First-principles data

formula, symmetry, case, functional, remark, result
Ge2 Si1 Sn1, #115, -0.75% biaxial strain in the (100) plane, SevenNet-l3i5 (machine-learned potential), -, "E(ε) − E(0) 0.904 meV atom⁻¹; average in-plane normal stress (+ tensile, − compressive) -0.770 GPa"
Ga3 In1 N4, #156, -2% uniaxial strain along [0001], PET-OMat-S (machine-learned potential), -, E(ε) − E(0) 4.516 meV atom⁻¹; uniaxial normal stress (compression negative) -5.628 GPa
CaCu5-type YCu5, #191, -0.5% biaxial strain in the (0001) plane, r2SCAN, -, "E(ε) − E(0) 0.671 meV atom⁻¹; average in-plane normal stress (+ tensile, − compressive) -1.002 GPa"
D022 VPt3, I4/mmm, -3% uniaxial strain along [110], PET-OMat-S (machine-learned potential), -, E(ε) − E(0) 14.40 meV atom⁻¹; uniaxial normal stress (compression negative) -11.15 GPa
Sb4S2TeSeI4, Pm, +2.4% shear strain between [010] and [100], PET-MAD-S 1.6+D3(BJ) (machine-learned potential), -, E(ε) − E(0) 0.362 meV atom⁻¹; shearing stress (τ) 0.161 GPa
rocksalt PbTe, -, +1.5% uniaxial strain along [001], PBE, -, E(ε) − E(0) 2.407 meV atom⁻¹; uniaxial normal stress (compression negative) 1.427 GPa
Ga2 S1 Te1, #187, +1.5% biaxial strain in the (0001) plane, MACE-MPA-0+D3(BJ) (machine-learned potential), -, "E(ε) − E(0) 2.852 meV atom⁻¹; average in-plane normal stress (+ tensile, − compressive) 1.171 GPa"
CsCaI2Br, Pmmm, -2% biaxial strain in the (001) plane, PBEsol, -, "E(ε) − E(0) 4.319 meV atom⁻¹; average in-plane normal stress (+ tensile, − compressive) -0.852 GPa"
rhombohedral Sb, #166, "+2% biaxial strain in the (0001) plane, other dimensions held", PBE, -, "E(ε) − E(0) 8.478 meV atom⁻¹; average in-plane normal stress (+ tensile, − compressive) 2.066 GPa"
Ni4SiGe3, Pm, +1% uniaxial strain along [100], SevenNet-0 (machine-learned potential), -, E(ε) − E(0) 0.205 meV atom⁻¹; uniaxial normal stress (compression negative) 0.488 GPa
Hf2 O8 Si1 Ti1, #35, +1% biaxial strain in the (100) plane, PET-OMat-S (machine-learned potential), -, "E(ε) − E(0) 3.859 meV atom⁻¹; average in-plane normal stress (+ tensile, − compressive) 5.462 GPa"
InGaN2, P3m1, -1.5% uniaxial strain along [11-20], MACE-MPA-0 (machine-learned potential), -, E(ε) − E(0) 1.582 meV atom⁻¹; uniaxial normal stress (compression negative) -2.462 GPa
wolframite-type ScTaO4, -, -3% biaxial strain in the (001) plane, BLYP, -, "E(ε) − E(0) 20.89 meV atom⁻¹; average in-plane normal stress (+ tensile, − compressive) -9.456 GPa"
In3Al4P3As4, R3m, +1.6% uniaxial strain along [0001], PBEsol, -, E(ε) − E(0) 2.212 meV atom⁻¹; uniaxial normal stress (compression negative) 1.861 GPa
In2 S1 Te1, #69, +3% biaxial strain in the (010) plane, SevenNet-l3i5 (machine-learned potential), -, "E(ε) − E(0) 6.367 meV atom⁻¹; average in-plane normal stress (+ tensile, − compressive) 1.058 GPa"
BiRuO3, R3c, +1.6% biaxial strain in the (0001) plane, MACE-MPA-0 (machine-learned potential), -, "E(ε) − E(0) 4.387 meV atom⁻¹; average in-plane normal stress (+ tensile, − compressive) 3.409 GPa"
Al1 Ga1 O3, #148, +2.4% biaxial strain in the (10-10) plane, MACE-MPA-0 (machine-learned potential), -, "E(ε) − E(0) 12.90 meV atom⁻¹; average in-plane normal stress (+ tensile, − compressive) 8.936 GPa"
rhombohedral BaTiO3, #160, +1.6% biaxial strain in the (0001) plane, optB86b-vdW+U, doubtful, "E(ε) − E(0) 7.083 meV atom⁻¹; average in-plane normal stress (+ tensile, − compressive) 5.620 GPa"
Se2 V1, -, "sheet, +0.5% biaxial strain in its plane", MACE-MPA-0 (machine-learned potential), not the ground state, E(ε) − E(0) 0.386 meV atom⁻¹; average in-plane stress (tensile positive) 0.375 N/m
27R-SiC, R3m, -0.75% uniaxial strain along [1-100], Tersoff (force field), -, E(ε) − E(0) 0.822 meV atom⁻¹; uniaxial normal stress (compression negative) -3.392 GPa
Co1 Ni3 Si4, #26, +1.6% biaxial strain in the (001) plane, GFN1-xTB (tight binding), doubtful: it relaxed to a cell whose proportions differ from the given one's by over 8%, "E(ε) − E(0) 2.889 meV atom⁻¹; average in-plane normal stress (+ tensile, − compressive) 1.765 GPa"
Cu1 La1 O1 Se1, #129, +2% biaxial strain in the (001) plane, PBEsol, -, "E(ε) − E(0) 6.203 meV atom⁻¹; average in-plane normal stress (+ tensile, − compressive) 2.836 GPa"
Mo1 Si6 W2, #21, +0.5% uniaxial strain along [001], PBE, -, E(ε) − E(0) 0.337 meV atom⁻¹; uniaxial normal stress (compression negative) 1.656 GPa
β-V2N, P-31m, +1% uniaxial strain along [11-20], PET-OMAD-S (machine-learned potential), -, E(ε) − E(0) 0.927 meV atom⁻¹; uniaxial normal stress (compression negative) 3.028 GPa
Bi1 Sb1 Se1 Te2, #1, +4.5% shear strain between [100] and [001], PBE+D3(BJ), doubtful: it relaxed to a cell whose proportions differ from the given one's by over 8%, E(ε) − E(0) 7.376 meV atom⁻¹; shearing stress (τ) 1.613 GPa
Ga2CS, P3m1, +1% biaxial strain in the (0001) plane, LDA, -, "E(ε) − E(0) 2.723 meV atom⁻¹; average in-plane normal stress (+ tensile, − compressive) 2.760 GPa"
wurtzite AlN, -, +0.5% biaxial strain in the (0001) plane, PET-MAD-S 1.6 (machine-learned potential), -, "E(ε) − E(0) 0.711 meV atom⁻¹; average in-plane normal stress (+ tensile, − compressive) 2.168 GPa"
La1 O3 Y1, #156, "+2.25% biaxial strain in the (10-10) plane, other dimensions held", MACE-MPA-0 (machine-learned potential), -, "E(ε) − E(0) 11.16 meV atom⁻¹; average in-plane normal stress (+ tensile, − compressive) 4.964 GPa"
H2 Nb1 Sc1, #47, +0.8% uniaxial strain along [100], MACE-MPA-0 (machine-learned potential), -, E(ε) − E(0) 0.271 meV atom⁻¹; uniaxial normal stress (compression negative) 0.934 GPa
S3 Se1 Sn2, #156, +0.5% biaxial strain in the (0001) plane, PBEsol+D3(BJ), -, "E(ε) − E(0) 0.404 meV atom⁻¹; average in-plane normal stress (+ tensile, − compressive) 0.728 GPa"
Co6 Ge6 Mg1, #191, "+3% biaxial strain in the (0001) plane, other dimensions held", PET-OMAD-S (machine-learned potential), -, "E(ε) − E(0) 24.77 meV atom⁻¹; average in-plane normal stress (+ tensile, − compressive) 9.751 GPa"
Ge1 Se2 Sn1, -, "sheet, +1% uniaxial strain along a shortest lattice vector", LDA, -, "E(ε) − E(0) 0.453 meV atom⁻¹; σ2D (uniaxial, tensile positive) 0.344 N/m"